Simulation summary

compound  symmetry  case  functional  remark  result
elementary step P2_ads → 2 P_ads at the Al-terminated Al3Ti(110) surface  -  -  optB88-vdW//rev-vdW-DF2  the same calculation in rev-vdW-DF2 missed its lab check  Ea from the adsorbed reactant 0.38 eV
β-Ga2O3  C2/m  Al on Ga's site, tetrahedral Ga site, neutral  HSE06  -  Al-O bond length (3 nearest O atoms) 1.77 angstrom; radial force constant kr between Al and each of its 3 nearest O neighbours 13.4 eV/Å²; Al–O distance (4th nearest O atom) 1.80 angstrom; bond-stretching force constant k between Al and its 4th closest O atom 10.2 eV/Å²
activated complex of the gas-phase reaction in which Si2Cl6 silylates MoOCl4 to yield MoO(SiCl3)Cl3 and SiCl4  -  singlet-state reaction  ωB97X-D3(BJ)  -  breaking Mo–Cl bond length 2.71 angstrom; Mayer bond order for the Mo-Cl bond being cleaved 0.43; breaking Si-Si bond distance 2.78 angstrom; Si-Si Mayer bond order (breaking bond) 0.48; distance between the Mo and Si atoms of the bond being made 3.26 angstrom; Mayer bond order of the forming Mo-Si bond 0.23
amorphous In-Ga-Zn oxide (In:Ga:Zn = 4:2:3)  -  In atom (bonded to 6 O at 2.10 to 2.31 Å), defect-free, quenched sample 1  LAK on r2SCAN geometries  such values missed their lab check, which had only other elements; a learned potential made the glass  ¹¹⁵In quadrupolar coupling constant C_Q 137 MHz
diamond cubic Si  Fd-3m  C on Si's site next to Sb on Si's site, charge 0, spin 1/2, about C3v symmetry, nucleus: Si with 3 Si at 2.34 Å and 1 Sb at 2.57 Å, 4.32 Å from the atom with the most spin, mean of 3 alike  PBEsol on HSE06 geometries  -  net spin within the atom's Voronoi cell 0.045 electrons
monoclinic hafnium dioxide  P21/c  Hf-site W, charge -1, spin 3/2, about C1 symmetry, nucleus: O with 3 Hf at 2.12 to 2.26 Å and 1 W at 2.22 Å, 2.22 Å from the atom with the most spin  DD-PBE0 on HSE06 geometries  -  a_iso(¹⁷O) -2.98 MHz; anisotropic ¹⁷O hyperfine coupling constant b (A∥ = a + 2b) 1.51 MHz; ¹⁷O quadrupolar coupling constant CQ -0.98 MHz; net spin within the atom's Voronoi cell 0.078 electrons
C_O+H near the a-SiO2/a-InGaZnO4 interface (model 2)  -  1.7 Å from interface 1 on the amorphous SiO2 side  r²SCAN  one site in one model; one charge is only metastable; the same calculation in HSE06 missed its lab check  +1/0 CTL referenced to the VBM of amorphous InGaZnO4 1.86 eV
Cl occupying the oxygen site in amorphous 1:2:1 In-Ga-Zn oxide  -  EF = EC, relative to ½Cl2 and ½O2, O site with neighbors Ga (1.95 Å), Ga (1.98 Å), Zn (2.03 Å) and In (2.16 Å) in the pristine host  HISS  a learned potential made the glass; not checked against measurements; one site in one model  defect formation energy E^f[X^q] for q = +1 1.97 eV; defect formation energy E^f[X^q] for q = -1 2.55 eV
Ga_i in amorphous Si2N2O  -  defect charge +3, EF at mid-gap, mean over cells (lowest-energy site in each)  r2SCAN+rVV10 on r2SCAN geometries  not checked against measurements; a learned potential made the glass; the guest binds to a flaw of the glass in some cells  E_sol (ref. bulk Ga) 4.74 eV; solution energy relative to an isolated Ga atom 1.71 eV
Ca4In2N  I41/amd  relaxed using the r2SCAN functional  LAK + Boltzmann transport with a constant mean free path  the same calculation in r2SCAN missed its lab check; so anisotropic that a polycrystal's value can lie far from the mean  ordinary RH at 295 K (H ∥ a, low-field limit, negative if electron-like) 16.7 ×10⁻¹⁰ m³/C; low-field ordinary Hall coefficient RH at 295 K for B ∥ c 5.84 ×10⁻¹⁰ m³/C; direction-averaged ordinary low-field Hall coefficient RH at 295 K (negative for electrons) 13.1 ×10⁻¹⁰ m³/C
gas-phase reaction B(iBu)Cl2 → BCl2 + iBu  -  -  PBE0-D3(BJ)  not checked against measurements  reaction enthalpy for bond cleavage at 298 K 419.2 kJ mol⁻¹; ΔS_rxn at 298 K and 1 bar 188 J/(mol K)
amorphous mixed oxide of indium, gallium and zinc in the atomic proportions 2:2:1  -  O atom (bonded to 4 In; 2.82 Å from the defect) at interstitial H (charge -1; as H on metal; nearest metals Zn at 1.6 Å, In at 2.0 Å, In at 3.3 Å, Ga at 3.4 Å and In at 3.6 Å)  r²SCAN  not checked against measurements; a learned potential made the glass; usually not the lowest form at this charge; includes a lasting rearrangement of the glass; without the cell's charged background, about 0.2 eV higher per unit of positive charge; with the core hole its sign may differ  initial-state O 1s binding energy relative to the average for oxygen in the defect-free film 0.23 eV; initial-state contribution to the O 1s binding energy shift, referenced to the same atom with no defect present -0.06 eV